{"compound": "CuBe2GaS4", "space_group": "I-42m", "method": "r2SCAN", "net magnetization [μB/atom]": 0.00}